DFT results

compound; space group; case; theory; remark; result
TiFeB2; #31; (100) surface plane, 4.5-Å-thick slab; DFT-r2SCAN; not the ground state; net magnetization 0.44 μB/atom
Si2P2O; #36; (010) surface plane, 6.4-Å-thick slab; DFT-PBE; -; ionization potential (IP) 5.38 eV
barium disulfide; #65; (100) surface plane, 8.6-Å-thick slab; LAK; -; conduction band minimum below the vacuum level 2.25 eV
PtNiSi2; #99; -; DFT (LDA); -; "density of states within about 0.2 eV of the Fermi energy 0.251 states/eV per atom; mean carrier speed at the Fermi energy 5.777 10⁵ m/s"